Simulation summary

DFT (PBEsol) gives Pb3Si2C3 [Fmm2] an energy of formation of 0.79 eV per atom.

DFT-LDA predicts that ZnSiSe3 [R-3] (remark: doubtful: it relaxed to a cell whose proportions differ from the given one's by over 8%) has a bulk modulus of 62 GPa.

HSE06 hybrid DFT gives Zr3TaC2N2 [P-6m2] a calculated band gap of 0.00 eV.

r2SCAN meta-GGA gives LaBiRuAlO6 [R3] (at 6 GPa) a calculated band gap of 0.00 eV.